Simulation summary

r²SCAN run on Be4ZrN4 (Cmcm) finished: enthalpy of formation = -1.31 eV/atom